Calculated properties

formula; space group; system; theory; remark; result
MgIn2Te4; I-4; (110) surface; the study of adsorption in HSE06+D4 (starting from r2SCAN+rVV10's structures); -; HSE06-D4 adsorption energy of CO -0.55 eV
monoclinic aluminum orthoniobate; #12; -; G₀W₀@r2SCAN; -; offset of the lowest direct bandgap above the fundamental bandgap in one-shot GW before excitonic corrections 0.21 eV
Nd2TeS2; #62; -; r2SCAN+rVV10; -; "shear elastic modulus 36 GPa; elastic modulus (E) 92 GPa"
Co-Pt compound Co3Pt7; #123; -; r2SCAN+rVV10; -; "Wulff-shape surface energy Σγ_hkl A_hkl/ΣA_hkl 2.258 J/m²; equilibrium crystal shape (ECS) flatness 1.16; elongation of the Wulff shape 1; sphericity of the Wulff shape 0.92; formation energy ΔEf for a 5 nm crystallite 0.123 eV per atom"
barium molybdenum selenide (BaMo3Se3); #176; -; r2SCAN; -; formation energy from the elements -0.98 eV per atom
nickel platinum germanide (Ni5Pt6Ge); #71; -; r2SCAN; -; mean atomic volume 13.4 Å^3/atom
neodymium nickel germanide (NdNi6Ge4); #187; N in an interstitial position; r2SCAN; 4f moments left out; "Eb of one added N atom -1.56 eV; effective volume of one added nitrogen atom 8.0 Å³; change in total magnetic moment of the cell on adding one N atom 0.00 μ_B"
MgOsO4; Cmmm; (010) surface; r2SCAN+rVV10; -; "electron affinity at the semilocal level 5.74 eV; ionisation energy I at the semilocal level 6.18 eV"